Simulation summary

| Formula | Symmetry | Case | Method | Remark | Result |
|---|---|---|---|---|---|
| amorphous InGaZnO4 of low density (5.24 g/cm³) | - | In atom (bonded to 6 O at 2.12 to 2.36 Å), defect-free, quenched sample 2 | r2SCAN with semicore states | such values missed their lab check, which had only other elements; a learned potential made the glass | ¹¹⁵In NQCC (C_Q) 129 MHz |
| orthorhombic nickel monosilicide | Pnma, #62 | complex formed by phosphorus incorporated on the silicon sublattice and a missing silicon atom, in the lowest form on its migration path | r2SCAN | a rival form or path lies close; not checked against measurements | defect relaxation volume -4.7 Å³ |